DFT results

ordered In0.25Ga0.75N (R3m, No. 160), neutral Ga monovacancy (V_Ga) (site 1 of 3), supercell size: 32 atoms / r2SCAN meta-GGA / largest atomic spin magnetic moment: 0.579 Bohr magnetons
ordered InTe0.5S0.5, two-dimensional structure / HSE06 hybrid DFT / theoretical max. energy gap near EF: 1.675 eV / theoretical ε(lowest unoccupied) − ε(highest occupied): 1.675 eV
SrPt2CuSi2 (P-3m1, No. 164), As at the Si position (As_Si), 1 out of 8 / HSE06 hybrid DFT / substitution energy: 0.32 eV
WMo2Ge4Si2 (Fmm2, No. 42), C at the Ge position (C_Ge) (next to 4 Ge, 2 Mo, 1 Si and 3 W), 25% C-doped / r2SCAN meta-GGA / length of lattice vector a: 4.435 Å / lattice parameter b: 8.359 Å / cell length c: 13.54 Å / mean dopant–neighbour distance over the 10 closest atoms: 2.693 Å / ΔV_atom/V_atom: -3.817 %
TaTcIrAl (F-43m, No. 216), (110) facet, film thickness 8.7 Å / HSE12s / theoretical E_gap: 0.00 eV
MgCd3Zn2S6, (10-10) film, about 12 Å thick ({11-20} on the underlying hexagonal axes) / HSE06 hybrid DFT / theoretical direct gap Eg,dir: 3.261 eV
Pd7Cu2 (P-31m, No. 162), neutral Pd monovacancy (V_Pd) (next to 6 Cu and 6 Pd), 27-atom simulation cell, Pd-rich chemical potentials / HSE06 hybrid DFT (remark: doubtful: it includes the strain energy of another functional's geometry) / formation energy: 1.43 eV
Ca3Ag2Zn (P4/mmm) / r²SCAN+SOC / mean atomic volume: 24.9 A^3/atom
InHBr (C2/m, No. 12), (110) facet, film thickness 12.7 Å / DFT-LDA (remark: doubtful: it includes the strain energy of another functional's geometry) / surface formation energy: 0.17 J/m^2
Ta8Au (I4/mmm, No. 139) / r²SCAN+SOC / density of states within about 0.2 eV of the Fermi energy: 0.720 states/eV per atom
WMoSiGe3 (Cm), (010) surface, 4.9 Å film / DFT (PBEsol) / density of states within about 0.2 eV of the Fermi energy: 0.482 states/eV per atom
Zr2TiVN4 (R3m, No. 160), (11-20) facet, film thickness 6.2 Å / r2SCAN meta-GGA / density of states within about 0.2 eV of the Fermi energy: 0.505 states/eV per atom
La2YScO6 (P21/c), (010) surface, 8.9 Å film / DFT (PBEsol) / surface formation energy: 1.07 J/m^2
Y6In3O2 (I4/mmm, No. 139) / MACE-MPA-0 (machine-learned potential) / elastic tensor component C44: 23.02 GPa / VRH Poisson's ratio: 0.277 / longitudinal wave speed cL in a polycrystal: 4.169 km s⁻¹ / transverse sound velocity vt of the polycrystalline aggregate: 2.316 km s⁻¹ / Debye temperature from elastic constants: 263.4 K
Pd2AgGa (P4/mmm, No. 123), (110) facet, film thickness 8.2 Å / mBEEF / theoretical E_gap: 0.00 eV
ScHfRuCo (F-43m, No. 216), (110) facet, film thickness 6.7 Å / HISS+SOC / electron work function: 4.05 eV